DFT results

Ru2ZnSn (P4/mmm), (102) surface; r²SCAN+rVV10; work function: 4.69 eV
GeTe3 (P-3m1), (02-21) surface; r²SCAN+rVV10; work function: 5.06 eV
Ba₉Pd₆O₂ (R3̄), (022̄1) face; PBEsol; work function: 2.09 eV
V8GaC4 (C2/m), (20-3) surface; r²SCAN+rVV10; work function: 4.21 eV
Hf₂TaO₂N (Amm2), (1 2 0) face; r²SCAN; work function: 3.33 eV
Bi2Mn3InO11 (Pn-3), (100) surface; r²SCAN; work function: 5.79 eV
Y₅Ag₂Sb (I4/mcm), (3 1 0) face; r²SCAN+rVV10; work function: 3.31 eV
Pa₂CBr (R3̄m), (0001) face; r²SCAN+rVV10; work function: 4.19 eV
Ti₄C₂O (C2/m), (1 0 1) face; r²SCAN; work function: 3.29 eV
Pt7Al (P4/mbm), (102) surface; r²SCAN; work function: 5.49 eV
LiRh₄In₅ (C2/m), (1 0 1) face; r²SCAN+rVV10; work function: 4.48 eV
Sn₃Te (P4/mmm), (0 0 1) face; r²SCAN+rVV10; work function: 4.35 eV